Computed values

| compound | space group | case | functional | remark | result |
|---|---|---|---|---|---|
| bixbyite In2O3 | Ia-3 | Zn on In's site, C2-symmetric In site, neutral, 1 unpaired electron, 1e20 defects/cm³ | PBEsol (partly with r2SCAN force constants) + T-matrix and Boltzmann transport | the same calculation in r2SCAN missed its lab check; leaves out scattering by the defect's spin or reorientation; the change in the bonds probably reaches beyond the atoms calculated; sensitive to a small gap between the defect's levels | mean defect scattering rate of 0.5 THz phonons 0.038 ns⁻¹; mean defect scattering rate of 1 THz phonons 0.53 ns⁻¹; mean defect scattering rate of 1.5 THz phonons 2.4 ns⁻¹; mean defect scattering rate of 2 THz phonons 7.3 ns⁻¹; mean defect scattering rate of 3 THz phonons 33 ns⁻¹; mean defect scattering rate of 4 THz phonons 37 ns⁻¹ |
| gas-phase dissociative ionization e⁻ + PtCl2(cod) → PtCl(cod)⁺ + Cl + 2 e⁻ | - | cod: 1,5-cyclooctadiene | PBE0-D3(BJ)//ωB97X-D3(BJ) | not checked against measurements | thermodynamic energy threshold E$_{thr}$ at 0 K 10.31 eV |
| F-43m AlSb host with silicon incorporated at 1.56% of the aluminum lattice positions (2.7×10²⁰ cm⁻³) | - | ordered neutral dopants, r2SCAN+rVV10 lattice parameters of the pristine host, spin-orbit coupling neglected | TASK on r2SCAN geometries | not checked against measurements | computed mean height above the valence band edge of the majority-spin impurity band in the forbidden gap 1.77 eV; computed low-energy edge of the spin-majority impurity band (IB) in the forbidden gap, measured from the VB top 1.50 eV; computed majority-spin in-gap impurity band maximum above the valence band edge 1.85 eV; occupation of the spin-up (majority) impurity band in the bandgap 91 %; weight of the majority-spin in-gap impurity states on the Si site 20 %; percentage of the dopant-induced majority-spin band in the gap residing on the atoms next to silicon 48 % |
| OsSi | Pm-3m | free-standing 0.73 nm thick (100) film, 5 atomic layers, both faces Si-terminated, 300 K, current along [011] | RPBE on rescaled r2SCAN geometries | not checked against measurements; a lower magnetic state may have been missed; functionals differ widely on its moments | ballistic conductance per unit width at E − E$_{F}$ = -0.2 eV 9.64 G₀/nm; ballistic conductance per unit width at E − E$_{F}$ = -0.1 eV 9.62 G₀/nm; ballistic conductance per unit width at E − E$_{F}$ = +0.1 eV 7.21 G₀/nm; ballistic conductance per unit width at E − E$_{F}$ = +0.2 eV 7.20 G₀/nm |
| NiSi$_{2}$ | #225 | randomly distributed Cl_Si substitutional defects, Si-site fraction 9%, overall site fraction 5.8/100, no phonons, direction-averaged | r2SCAN + Kubo-Greenwood on PBEsol geometries | many defects may have changed form on relaxing | residual resistivity ρ$_{0}$ 136 μΩ·cm; residual electrical resistivity normalized by defect concentration 23 μΩ cm per % of sites |
| a-InGaO (In:Ga = 1:2) | - | O atom (bonded to 2 In and 2 Ga; 2.81 Å from the defect) at an O vacancy (charge 0; the missing O was bonded to 2 In and 1 Ga; nearest metals Ga at 1.5 Å, In at 1.8 Å, In at 2.3 Å, Ga at 3.4 Å and Ga at 3.4 Å) | r2SCAN | not checked against measurements; a learned potential made the glass; with the core hole its sign may differ | O 1s XPS binding energy shift (initial-state approximation) referenced to the mean of all O sites in the defect-free film 0.26 eV; O 1s binding energy shift in the initial-state approximation, relative to the same atom without the defect 0.11 eV |
| amorphous InGaZnO4 | - | Zn atom (bonded to 5 O; 3.21 Å from the defect) at an O vacancy holding one H (charge -1; as H on metal; the missing O was bonded to 1 In, 2 Ga and 1 Zn; nearest metals Ga at 1.5 Å, Zn at 1.7 Å, In at 2.4 Å, Ga at 2.5 Å and Ga at 2.9 Å) | HSE06 on r2SCAN geometries | such values missed their lab check; a learned potential made the glass; it may ionize in a larger cell; metals trap two of the electrons, and in HSE06 such forms are almost never as stable as charge +1 | ⁶⁷Zn quadrupolar coupling constant C_Q 17.1 MHz |
| adsorbate-free Cu(111) | - | surface Cu atom (bonded to 9 Cu, and to C of the adsorbate; level with the adsorbate-free surface's top heavy atom; one of 3 alike) beside intact adsorbed C2H5, adsorbed at an areal density of 1.14/nm² | r2SCAN on r2SCAN+rVV10 geometries | - | atoms-in-molecules (AIM) charge on Cu in the ground state 0.12 e; Cu Bader charge (core-hole state, incl. hole charge) 0.61 e; spread of initial-state Cu 2p3/2 binding-energy shifts over like sites (maximum minus minimum) 0.06 eV |